Computed values

* Zn$_{2}$SnSSe$_{2}$ (space group Imm2, orthorhombic): optB88-vdW E$_{form}$ -0.48 eV per atom
* Y$_{2}$IrCo$_{3}$ (space group R$\bar{3}$m, rhombohedral): r²SCAN E$_{form}$ -0.38 eV per atom
* Na$_{2}$ZnGeTe$_{4}$ (space group I$\bar{4}$, tetragonal): r²SCAN E$_{form}$ -0.60 eV per atom
* CoNiAgAl$_{3}$ (space group I4/mmm, tetragonal), I4/mmm ordered phase, 100% dissimilar pairs: HSE (remark: doubtful: it includes the strain energy of another functional's geometry) E$_{form}$ -0.35 eV per atom
* NaAgGa$_{2}$S$_{4}$ (space group I$\bar{4}$2m, tetragonal): r²SCAN E$_{form}$ -0.84 eV per atom
* TaSn$_{2}$S$_{3}$Te$_{2}$Se (space group Cm, monoclinic): MS0 (remark: doubtful: it includes the strain energy of another functional's geometry) E$_{form}$ -0.38 eV per atom
* BaMg3O4 (space group Cmmm): HSE (remark: doubtful: it includes the strain energy of another functional's geometry) E$_{form}$ -2.37 eV per atom
* HfZrTaSe$_{6}$ (space group R3, rhombohedral): rev-vdW-DF2 E$_{form}$ -1.15 eV per atom
* Sn$_{3}$SSe$_{2}$Te$_{3}$ (space group P3m1, trigonal): rev-vdW-DF2 E$_{form}$ -0.21 eV per atom
* CdTlSbS (space group R3m): BEEF-vdW E$_{form}$ -0.14 eV per atom
* Nb$_{2}$GeSe$_{2}$ (space group R$\bar{3}$m, rhombohedral): RPA@r2SCAN E$_{form}$ -0.58 eV per atom
* NbCo2Si (space group Fm-3m): HSE (remark: doubtful: it includes the strain energy of another functional's geometry) E$_{form}$ -0.50 eV per atom